First-principles data

With r2SCAN, we obtain for orthorhombic ordered Sn0.5Ge0.25Si0.25 (Fmm2, no. 42) a maximum first-shell bond length around silicon of 2.622 Å. Calculations on orthorhombic SiC (Imm2, no. 44) (under biaxial strain of +1.5% in the (010) plane) with PBEsol yield a maximum first-shell bond length around silicon of 1.949 Å and a lattice strain perpendicular to the (010) planes of -0.534 %. With r2SCAN, we obtain for monoclinic ordered BaRhSi1.5Ge1.5 (C2, no. 5) (-0.75% uniaxial strain parallel to [001]) a maximum first-shell bond length around silicon of 2.703 Å and an average transverse strain of 0.221 %. Calculations on CrB-type YSi (Cmcm) with r2SCAN yield a maximum first-shell bond length around silicon of 2.497 Å. With r2SCAN, we obtain for monoclinic SiO2 (Cc, no. 9) (under biaxial strain of +1.6% in the (010) plane) a maximum first-shell bond length around silicon of 1.614 Å. With r2SCAN, we obtain for monoclinic SnSi4Ge2C (Pm, no. 6) (under biaxial strain of -1% in the (001) plane) a maximum first-shell bond length around silicon of 2.529 Å and a lattice strain perpendicular to the (001) planes of 0.520 %. With r2SCAN, we obtain for Sn5GeSi3C3 (Cm) (-1% biaxial strain in the (010) plane) a maximum first-shell bond length around silicon of 2.591 Å and a lattice strain perpendicular to the (010) planes of 0.554 %. With r2SCAN, we obtain for MgSiO3 post-perovskite (Cmcm, no. 63) a maximum first-shell bond length around silicon of 1.804 Å. Calculations on monoclinic ordered Ge0.625Si0.375 (Pm, no. 6) (under biaxial strain of +2.4% in the (001) plane) with r2SCAN yield a maximum first-shell bond length around silicon of 2.468 Å and a lattice strain perpendicular to the (001) planes of -0.865 %. With r2SCAN, we obtain for TiSiO4 (Cmmm) (at 5 GPa) a maximum first-shell bond length around silicon of 1.800 Å and a relative change in volume ΔV/V0 of -1.788 %. With r2SCAN, we obtain for monoclinic Cu2ZnSiS4 (Pc, no. 7) (under biaxial strain of -0.75% in the (001) plane) a maximum first-shell bond length around silicon of 2.148 Å and a lattice strain perpendicular to the (001) planes of 0.655 %. Calculations on orthorhombic PtSi (Pnma) with r2SCAN yield a maximum first-shell bond length around silicon of 2.862 Å. Calculations on orthorhombic ordered In2Si0.5Ge0.5STe2 (Amm2, no. 38) (at a pressure of 0.5 GPa) with PBEsol yield a maximum first-shell bond length around silicon of 2.324 Å and a relative change in volume ΔV/V0 of -1.138 %. With r2SCAN, we obtain for C49-TiSi2 (+4.5% uniaxial strain parallel to [001]) a maximum first-shell bond length around silicon of 3.202 Å and an average transverse strain of -1.041 %. Calculations on orthorhombic TiMo2TaSi4 (titanium molybdenum tantalum silicide) (Pmm2, no. 25) (+3% uniaxial strain parallel to [010]) with r2SCAN yield a maximum first-shell bond length around silicon of 3.072 Å and an average transverse strain of -1.049 %. With PBEsol, we obtain for orthorhombic Si7C (Amm2, no. 38) (under biaxial strain of -3% in the (010) plane) a maximum first-shell bond length around silicon of 2.365 Å and a lattice strain perpendicular to the (010) planes of 2.243 %.